According to r2SCAN meta-GGA, GaO (space group R-3) has a heat of formation of -1.70 eV per atom.